Calculated properties

compound, system, theory, remark, shortest nonbonded distance from Ru of the adsorbed species to H of the substrate surface [Å], maximum change in Ru–C bond length upon adsorption [Å]
RuCpEt(CO)2 adsorbed on amorphous Si3N4 with 4.3 NH2 and 4.3 NH per nm², 0.86 intact molecules per nm², r2SCAN+rVV10, "one small patch, and a learned potential made the glass; the surface is metastable, as it has a lower form; at best metastable, as a reacted form is lower in r2SCAN+rVV10", 3.13, -0.011
RuCp2 adsorbed on α-quartz SiO2(0001) with 9.7 geminal silanols per nm², 0.70 intact molecules per nm², r2SCAN+rVV10, -, 2.55, 0.016